GeSiTi(001) surface (#13), 8.4 Å film by revPBE => calculated band gap 0.00 eV